Simulation summary

| Formula | Symmetry | Functional | Width of the hyperbolic frequency range [eV] | Average interband ε₂ between 800 and 2500 nm |
|---|---|---|---|---|
| rhombohedral Mg<sub>3</sub>Pd<sub>3</sub>Ga | R-3m, #166 | DFT-r2SCAN | 0.00 | 41 |
| monoclinic Y<sub>2</sub>RuZn<sub>2</sub> | C2/m, #12 | DFT-r2SCAN | 0.00 | 41 |
| tetragonal SrAgGa<sub>6</sub> | P4/mmm, #123 | DFT-r2SCAN | 0.00 | 36 |
| orthorhombic Ba<sub>2</sub>Cu<sub>3</sub>Al<sub>5</sub> | Ibam, #72 | DFT-r2SCAN | 0.00 | 34 |